Computed values

With DFT-HSE06, we obtain for an H interstitial defect near the HfO2–GaAs(110) interface (5.4 Å into the amorphous HfO2 from interface 1, the upper (110) face of GaAs against HfO2, bonded to 1 O at charge +1, bonded to 2 Hf at charge -1) (remark: one site in one model; one charge is only metastable; the H stays a proton, with its electrons on the stack's own atoms; this method missed its lab check; includes rebonding) a trap energy ET − Ev in GaAs band-edge reference, vertical transition 0 → +1 of 0.36 eV, an E_relax after vertical transition (0 → +1) of 1.24 eV and a mass-weighted displacement ΔQ between charge states +1 and 0 of 15.7 amu^½ Å.